First-principles data

* elementary step NH3* → NH2* + H* on N(CH3)2-covered Mo(110) with 4.5 preadsorbed N(CH3)2 per nm², supercell area of 1.12 nm²: harmonic transition-state theory on optB88-vdW//rev-vdW-DF2 (remark: the same calculation in rev-vdW-DF2 missed its lab check on clean surfaces' barriers; the barrier may be too high, as the path starts above the reactants' lowest state; the layer rearranges into a higher form than its reference, and a lower one may exist; any barrier to entering the layer is left out) log10 of the unblocked reaction probability per gas-surface encounter at 300 °C (no blocking by the layer) -4.3